According to r2SCAN+rVV10, CdSe2O5 (space group C2/c) has a net spin moment of 0.0 Bohr magnetons per atom.